DFT results

With LAK on r²SCAN geometries, we obtain for an O atom (bonded to 1 In, 2 Ga and 1 Zn; 3.14 Å from the defect) at an O vacancy (charge 0; the missing O was bonded to 1 In, 1 Ga and 1 Zn; nearest metals Zn at 1.7 Å, Ga at 1.7 Å, In at 2.5 Å, Ga at 2.6 Å and In at 2.9 Å) in a-InGaZnO4 (remark: such values missed their lab check; a learned potential made the glass; includes a lasting rearrangement of the glass) a C_Q (e²qQ/h) of ¹⁷O of 2.90 MHz. Calculations on an O atom (bonded to 2 In, 1 Ga and 1 Zn; 3.86 Å from the defect) at interstitial H (charge -1; as H on metal; nearest metals In at 1.7 Å, In at 2.0 Å, Ga at 2.6 Å, Ga at 2.7 Å and Ga at 3.5 Å) in a-InGaZnO (In:Ga:Zn = 3:2:1) with LAK on r²SCAN geometries (remark: such values missed their lab check; a learned potential made the glass; usually not the lowest form at this charge) yield a C_Q (e²qQ/h) of ¹⁷O of -1.98 MHz. With LAK on r²SCAN geometries, we obtain for an O atom (bonded to 3 In and 1 Zn; 2.45 Å from the defect) at an O vacancy (charge 0; the missing O was bonded to 2 In and 2 Zn; nearest metals In at 2.0 Å, In at 2.2 Å, Zn at 2.6 Å, Zn at 3.1 Å and In at 3.7 Å) in a-InGaZnO (In:Ga:Zn = 2:1:2) (remark: such values missed their lab check; a learned potential made the glass; it may ionize in a larger cell) a C_Q (e²qQ/h) of ¹⁷O of 1.56 MHz. Calculations on an O atom (bonded to 3 In and 1 Zn; 3.66 Å from the defect) at interstitial H (charge +1; as a hydroxyl; nearest metals In at 2.6 Å, Ga at 2.6 Å, In at 2.7 Å, Ga at 2.8 Å and In at 2.8 Å) in a-InGaZnO (In:Ga:Zn = 2:1:1) with LAK on r²SCAN geometries (remark: such values missed their lab check; a learned potential made the glass) yield a C_Q (e²qQ/h) of ¹⁷O of 2.01 MHz. With r2SCAN, we obtain for an O atom (bonded to 2 In and 1 Zn; to 2 In, 1 Ga and 1 Zn without the defect; 2.40 Å from the defect) at an O vacancy holding two H (charge 0; as two H on metals; the missing O was bonded to 2 In and 2 Ga; nearest metals Ga at 1.7 Å, Ga at 2.2 Å, In at 2.4 Å, In at 2.4 Å and Zn at 3.6 Å) in a-InGaZnO (In:Ga:Zn = 4:2:3) (remark: such values missed their lab check; a learned potential made the glass) a C_Q (e²qQ/h) of ¹⁷O of 4.17 MHz and a quadrupolar asymmetry parameter η_Q of 0.60. Calculations on an O atom (neighbours In at 2.10 Å (which has 5 O), In at 2.16 Å (4 O), In at 2.26 Å (6 O), In at 2.45 Å (6 O); 2.27 Å from the defect) at an O vacancy (charge +2; the missing O was bonded to 3 In; nearest metals In at 2.1 Å, In at 2.2 Å, In at 2.3 Å, In at 3.2 Å and In at 3.3 Å) in a-InGaZnO (In:Ga:Zn = 3:1:1) with LAK on r²SCAN geometries (remark: such values missed their lab check; a learned potential made the glass) yield a C_Q (e²qQ/h) of ¹⁷O of 2.81 MHz and a quadrupolar asymmetry parameter η_Q of 0.52. With r²SCAN with semicore states, we obtain for an O atom (bonded to 3 Ga at 1.84 to 1.92 Å) in a-InGaZnO (In:Ga:Zn = 1:2:1) (defect-free, melt-quenched sample 2) (remark: such values missed their lab check; a learned potential made the glass) a C_Q (e²qQ/h) of ¹⁷O of 4.30 MHz. Calculations on an O atom (bonded to 1 Ga and 3 Zn; 3.55 Å from the defect) at interstitial H (charge +1; as a hydroxyl; nearest metals Zn at 2.5 Å, Zn at 2.6 Å, Zn at 2.6 Å, Zn at 2.9 Å and Zn at 3.0 Å) in amorphous In-Ga-Zn oxide (In:Ga:Zn = 1:1:2) with r2SCAN (remark: such values missed their lab check; a learned potential made the glass; includes a lasting rearrangement of the glass) yield a C_Q (e²qQ/h) of ¹⁷O of -1.56 MHz and a quadrupolar asymmetry parameter η_Q of 0.68. Calculations on an O atom (bonded to 3 In at 2.12 to 2.18 Å) in amorphous In-Zn oxide (In:Zn = 5:1) (defect-free, quenched sample 1) with r2SCAN (remark: such values missed their lab check; a learned potential made the glass) yield a C_Q (e²qQ/h) of ¹⁷O of 5.87 MHz and a quadrupolar asymmetry parameter η_Q of 0.66. With r2SCAN, we obtain for an O atom (bonded to 2 Ga and 1 Zn; 3.30 Å from the defect) at an O vacancy (charge +2; the missing O was bonded to 1 Ga and 3 Zn; nearest metals Zn at 2.1 Å, Ga at 2.3 Å, Zn at 2.5 Å, Zn at 2.6 Å and Zn at 3.1 Å) in a-InGaZnO (In:Ga:Zn = 1:3:6) (remark: such values missed their lab check; a learned potential made the glass; includes a lasting rearrangement of the glass) a C_Q (e²qQ/h) of ¹⁷O of 4.23 MHz and a quadrupolar asymmetry parameter η_Q of 0.19. With HSE06 on r²SCAN geometries, we obtain for an O atom (bonded to 2 Ga and 1 Zn; 2.92 Å from the defect) at interstitial H (charge +1; as a hydroxyl; nearest metals In at 2.6 Å, Ga at 2.6 Å, In at 2.7 Å, Ga at 2.7 Å and Ga at 3.0 Å) in a-InGaZnO (In:Ga:Zn = 2:2:1) (remark: such values missed their lab check; a learned potential made the glass) a C_Q (e²qQ/h) of ¹⁷O of 6.21 MHz. With r²SCAN with semicore states, we obtain for an O atom (bonded to 3 In and 1 Ga at 1.91 to 2.34 Å) in a-InGaZnO (In:Ga:Zn = 2:1:3) (defect-free, melt-quenched sample 1) (remark: such values missed their lab check; a learned potential made the glass) a C_Q (e²qQ/h) of ¹⁷O of 2.57 MHz. With HSE06 on r²SCAN geometries, we obtain for an O atom (bonded to 4 In; 2.99 Å from the defect) at an O vacancy holding two H (charge 0; as two H on metals; the missing O was bonded to 4 In; nearest metals In at 2.1 Å, In at 2.1 Å, In at 2.3 Å, In at 2.5 Å and In at 3.5 Å) in amorphous In-Zn mixed oxide with a molar In-to-Zn ratio of 1:1 (remark: such values missed their lab check; a learned potential made the glass; includes a lasting rearrangement of the glass) a C_Q (e²qQ/h) of ¹⁷O of 1.80 MHz. With r2SCAN, we obtain for an O atom (bonded to 2 In and 1 Zn; 2.69 Å from the defect) at interstitial H (charge -1; as H on metal; nearest metals In at 1.8 Å, In at 2.1 Å, Zn at 2.2 Å, Zn at 2.8 Å and Ga at 3.0 Å) in a-InGaZnO (In:Ga:Zn = 4:1:1) (remark: such values missed their lab check; a learned potential made the glass; the structure isn't a minimum in HSE06; usually not the lowest form at this charge) a C_Q (e²qQ/h) of ¹⁷O of 4.71 MHz and a quadrupolar asymmetry parameter η_Q of 0.56. Calculations on an O atom (bonded to 3 Ga at 1.86 to 1.89 Å) in amorphous In-Ga mixed oxide with a molar In-to-Ga ratio of 1:1 (defect-free, melt-quenched sample 4) with r2SCAN (remark: such values missed their lab check; a learned potential made the glass) yield a C_Q (e²qQ/h) of ¹⁷O of 6.20 MHz and a quadrupolar asymmetry parameter η_Q of 0.16. Calculations on an O atom (bonded to 1 In and 3 Zn; 2.92 Å from the defect) at an O vacancy holding two H (charge +2; as one H on metal and a hydroxyl; the missing O was bonded to 3 In and 1 Zn; nearest metals Zn at 2.1 Å, In at 2.1 Å, In at 2.2 Å, In at 2.7 Å and Zn at 2.8 Å) in amorphous In-Zn mixed oxide with a molar In-to-Zn ratio of 1:3 with r2SCAN (remark: such values missed their lab check; a learned potential made the glass) yield a C_Q (e²qQ/h) of ¹⁷O of 2.58 MHz and a quadrupolar asymmetry parameter η_Q of 0.58. With HSE06 on r²SCAN geometries, we obtain for an O atom (bonded to 2 In and 1 Ga at 1.82 to 2.23 Å) in a-InGaZnO (In:Ga:Zn = 1:3:2) (defect-free, melt-quenched sample 3) (remark: such values missed their lab check; a learned potential made the glass) a C_Q (e²qQ/h) of ¹⁷O of 4.15 MHz. With r²SCAN with semicore states, we obtain for an O atom (bonded to 4 In at 2.11 to 2.32 Å) in a-InGaZnO (In:Ga:Zn = 5:1:3) (defect-free, melt-quenched sample 4) (remark: such values missed their lab check; a learned potential made the glass) a C_Q (e²qQ/h) of ¹⁷O of 3.18 MHz. With LAK on r²SCAN geometries, we obtain for an O atom (of a hydroxyl; neighbours In at 2.13 Å (which has 6 O), In at 2.22 Å (6 O); H at 0.991 Å; 0.99 Å from the defect) at interstitial H (charge -1; as a hydroxyl; nearest metals In at 2.6 Å, Zn at 2.7 Å, In at 2.7 Å, In at 2.7 Å and Zn at 2.8 Å) in amorphous In-Zn mixed oxide with a molar In-to-Zn ratio of 2:1 (remark: such values missed their lab check; a learned potential made the glass; it may ionize in a larger cell; metals trap two of the electrons, and in HSE06 such forms are almost never as stable as charge +1) a C_Q (e²qQ/h) of ¹⁷O of -4.95 MHz and a quadrupolar asymmetry parameter η_Q of 0.25. Calculations on an O atom (bonded to 2 Ga and 1 Zn; 3.83 Å from the defect) at interstitial H (charge -1; as a hydroxyl; nearest metals Ga at 2.5 Å, Ga at 2.5 Å, Zn at 2.9 Å, Ga at 3.0 Å and Ga at 3.2 Å) in amorphous Ga-Zn oxide (Ga:Zn = 2:1) with r2SCAN (remark: such values missed their lab check; a learned potential made the glass; metals trap two of the electrons, and in HSE06 such forms are almost never as stable as charge +1; includes a lasting rearrangement of the glass) yield a C_Q (e²qQ/h) of ¹⁷O of 4.87 MHz and a quadrupolar asymmetry parameter η_Q of 0.41. With r2SCAN, we obtain for an O atom (bonded to 1 In, 1 Ga and 2 Zn at 1.88 to 2.33 Å) in a-InGaZnO (In:Ga:Zn = 2:3:1) (defect-free, melt-quenched sample 2) (remark: such values missed their lab check; a learned potential made the glass) a C_Q (e²qQ/h) of ¹⁷O of 2.48 MHz and a quadrupolar asymmetry parameter η_Q of 0.78. Calculations on an O atom (bonded to 3 In and 1 Ga at 1.86 to 2.30 Å) in amorphous In-Ga mixed oxide with a molar In-to-Ga ratio of 3:1 (defect-free, melt-quenched sample 2) with HSE06 on r²SCAN geometries (remark: such values missed their lab check; a learned potential made the glass) yield a C_Q (e²qQ/h) of ¹⁷O of -2.02 MHz. With HSE06 on r²SCAN geometries, we obtain for an O atom (bonded to 2 Ga and 2 Zn at 1.91 to 2.05 Å) in a-InGaZnO (In:Ga:Zn = 1:1:4) (defect-free, melt-quenched sample 2) (remark: such values missed their lab check; a learned potential made the glass; the sign means little, as η is near 1) a C_Q (e²qQ/h) of ¹⁷O of -2.31 MHz. With r2SCAN, we obtain for an O atom (bonded to 1 Ga and 3 Zn; 3.49 Å from the defect) at interstitial H (charge +1; as a hydroxyl; nearest metals Zn at 2.5 Å, In at 2.6 Å, In at 2.7 Å, In at 3.1 Å and Ga at 3.2 Å) in a-InGaZnO (In:Ga:Zn = 5:1:6) (remark: such values missed their lab check; a learned potential made the glass) a C_Q (e²qQ/h) of ¹⁷O of -2.26 MHz and a quadrupolar asymmetry parameter η_Q of 0.81.